Simulation summary

When the etch step (*O)2Si(OH)2 + HF(g) → (*O)SiF(OH)2 + *OH (HF breaking the Si-O back bond) on hydroxylated α-quartz SiO$_2$(0001) surface with a geminal silanol density of 9.7 OH/nm² (1.44 nm² cell) is calculated with transition-state theory on rev-vdW-DF2//r2SCAN+rVV10 (remark: r2SCAN+rVV10 missed its lab check on barriers), the log10 of the rate of passing over the activation barrier in s⁻¹ per available site, gas reactant at 1 Torr, 25 °C is -15.6, the log10 of the rate of passing over the activation barrier in s⁻¹ per available site, gas reactant at 1 Torr, 250 °C is -7.9, the log10 of the rate of passing over the activation barrier in s⁻¹ per available site, gas reactant at 1 Torr, 600 °C is -3.7, the log10 k (k in s⁻¹) at 25 °C, starting from the adsorbed state is -13.8, the log10 k (k in s⁻¹) at 250 °C, starting from the adsorbed state is -2.5 and the log10 k (k in s⁻¹) at 600 °C, starting from the adsorbed state is 3.6.
When the etch step (*Si)2(*SiF)SiF + H2O(g) → (*Si)2(*SiF)Si(OH) + HF(g) (H2O replacing F) on F/Si(100)-(2×1) with F-Si-Si-F dimers (1.18 nm² cell) is calculated with transition-state theory on HSE06-D3(BJ)//r2SCAN+rVV10 with a ωB97M-V cluster correction (remark: r2SCAN+rVV10 missed its lab check on barriers), the log₁₀[r(1 Torr, 25 °C)/s⁻¹] for reaction from the gas phase (r per free site) is -8.7, the log₁₀[r(1 Torr, 250 °C)/s⁻¹] for reaction from the gas phase (r per free site) is -4.0, the log₁₀[r(1 Torr, 600 °C)/s⁻¹] for reaction from the gas phase (r per free site) is -1.4, the log₁₀ of the surface reaction rate constant k (s⁻¹) from the adsorbed state at 25 °C is -7.0, the log₁₀ of the surface reaction rate constant k (s⁻¹) from the adsorbed state at 250 °C is 1.2 and the log₁₀ of the surface reaction rate constant k (s⁻¹) from the adsorbed state at 600 °C is 5.5.
We ran transition-state theory on RPBE//r2SCAN+rVV10 on the reaction GaCH3(g) + H* → GaH(CH3)* (insertion in a surface bond) at a surface Ge atom next to Si on H-covered Si(001)-2×1 (2.36 nm² cell) (remark: not checked against measurements) and found that its log10 of the pseudo-first-order rate constant (s⁻¹) for reaction of a free site with the gas at 1 Torr and 400 °C is -2.9, its log10 of the pseudo-first-order rate constant (s⁻¹) for reaction of a free site with the gas at 1 Torr and 600 °C is -1.5, its log10 of the pseudo-first-order rate constant (s⁻¹) for reaction of a free site with the gas at 1 Torr and 800 °C is -0.5 and its log10 of the pseudo-first-order rate constant (s⁻¹) for reaction of a free site with the gas at 1 Torr and 1000 °C is 0.1.
We ran transition-state theory on ωB97M-V//r2SCAN+rVV10 on the etch step (*N)2(*NH)Si(NH2) + HI(g) → (*N)2(*NH)SiI + NH3(g) (HI replacing NH2) on NH$_2$/NH-terminated β-Si$_3$N$_4$(0001) (6.0 and 6.0 nm⁻², respectively) (1.50 nm² cell) (remark: r2SCAN+rVV10 missed its lab check on barriers; a higher saddle may lie on the way; the saddle covers only a later part of the step; the saddle may be that of another motion) and found that its log10 of the rate of passing over the activation barrier in s⁻¹ per available site, gas reactant at 1 Torr, 25 °C is -12.3, its log10 of the rate of passing over the activation barrier in s⁻¹ per available site, gas reactant at 1 Torr, 250 °C is -5.7, its log10 of the rate of passing over the activation barrier in s⁻¹ per available site, gas reactant at 1 Torr, 600 °C is -2.1, its log10 of the rate constant of crossing the barrier in s⁻¹ from the start of the path, 25 °C is -18.5, its log10 of the rate constant of crossing the barrier in s⁻¹ from the start of the path, 250 °C is -4.6 and its log10 of the rate constant of crossing the barrier in s⁻¹ from the start of the path, 600 °C is 2.9.